crystal & symmetry & case & expt. & method & remark & result \\
\hline
triclinic Ba4TiN4 & P-1, triclinic & Nb atom occupying a Ti lattice site & - & r2SCAN with HSE06 band edges & further charges may be stable & (1+/0) charge transition level above the VBM 1.66 eV; (1+/0) charge transition level below the CBM 0.02 eV \\
orthorhombic Ca2Sn & - & N atom occupying a Sn lattice site & - & DD-RSH-CAM & - & (1+/0) charge transition level above the VBM 0.12 eV; (1+/0) charge transition level below the CBM 0.20 eV \\
skutterudite Rh2Ge3Se3 & - & Ge vacancy, 18f site at (0.01, 0.17, 0.84) & - & HSE06 & further charges may be stable & (1-/2-) charge transition level above the VBM 0.26 eV; (1-/2-) charge transition level below the CBM 0.71 eV; (2-/3-) charge transition level above the VBM 0.95 eV; (2-/3-) charge transition level below the CBM 0.02 eV \\
a-O-Hf-Si (16.7 at.% Hf and 16.7 at.% Si, balance O) & - & Au at an interstitial site, site-averaged & - & HSE06 & this method failed its lab check; a learned potential made the glass & (2+/1+) charge transition level above the VBM 0.90 eV; (2+/1+) charge transition level below the CBM 5.04 eV; (1+/0) charge transition level above the VBM 3.66 eV; (1+/0) charge transition level below the CBM 2.28 eV; (0/1-) charge transition level above the VBM 3.00 eV; (0/1-) charge transition level below the CBM 2.94 eV \\
tetragonal Ba4Bi2O & I4mm, tetragonal & Te atom occupying a Bi lattice site, Wyckoff site 2a, x = 0, y = 0, z = 0.53 & - & r2SCAN+rVV10 with HSE06 band edges & further charges may be stable & (1+/0) charge transition level above the VBM 1.06 eV \\
rhombohedral PtS2 & R-3m, rhombohedral & S vacancy & - & DD-RSH-CAM & - & (2+/1+) charge transition level above the VBM 0.00 eV; (2+/1+) charge transition level below the CBM 2.14 eV; (1+/0) charge transition level above the VBM 0.56 eV; (1+/0) charge transition level below the CBM 1.59 eV; (0/1-) charge transition level above the VBM 1.32 eV; (0/1-) charge transition level below the CBM 0.82 eV \\
chalcopyrite CuAlS2 & I-42d & interstitial Al & - & HSE06 & further charges may be stable & (3+/1+) charge transition level above the VBM 1.04 eV; (3+/1+) charge transition level below the CBM 2.11 eV; (1+/1-) charge transition level above the VBM 2.31 eV; (1+/1-) charge transition level below the CBM 0.85 eV \\
WN2 & Fd-3m & V on W's site & - & HSE06 & further charges may be stable & (0/1-) charge transition level above the VBM 0.42 eV; (0/1-) charge transition level below the CBM 0.95 eV \\
rhombohedral Ba3W2O9 & R-3c, rhombohedral & interstitial O & - & r2SCAN with HSE06 band edges & further charges may be stable & (0/2-) charge transition level above the VBM 3.02 eV; (0/2-) charge transition level below the CBM 1.99 eV \\
zinc blende SiC & - & N atom occupying a C lattice site & SiC (3C, F-43m): defect level below the conduction band 50 meV (for N, 300 K, donor, shallowest reported) & HSE06 & further charges may be stable & (1+/0) charge transition level above the VBM 2.19 eV \\
orthorhombic Cu2CdGeTe2Se2 & Fmm2, orthorhombic & Sb atom occupying a Ge lattice site & - & HSE06 & - & (1+/0) charge transition level above the VBM 0.45 eV; (1+/0) charge transition level below the CBM 0.16 eV \\
ferroelectric orthorhombic ZrO2 & - & Ru atom occupying a Zr lattice site & - & HSE06 & further charges may be stable & (3+/2+) charge transition level above the VBM 0.13 eV; (3+/2+) charge transition level below the CBM 5.38 eV; (2+/1+) charge transition level above the VBM 0.54 eV; (2+/1+) charge transition level below the CBM 4.97 eV; (1+/0) charge transition level above the VBM 1.88 eV; (1+/0) charge transition level below the CBM 3.62 eV \\